Computed values

Sr2VN3 [No. 15], (001) surface plane, N-terminated, with Sr beneath, from the bulk band edges by r2SCAN -> electron affinity 2.2 eV